{"formula": "Al2ZnAu5", "sg": "C2/c, monoclinic", "xc": "DFT (r2SCAN)", "mean Bader charge (Au) [e]": -0.86, "mean Bader charge (Zn) [e]": 0.48, "mean Bader charge (Al) [e]": 1.92}
{"formula": "C17H18N2O", "sg": "P-1", "xc": "r2SCAN+rVV10", "mean Bader basin volume (C) [Å³]": 9.9, "mean Bader basin volume (H) [Å³]": 6.7, "mean Bader basin volume (O) [Å³]": 17.2, "mean Bader basin volume (N) [Å³]": 15.5}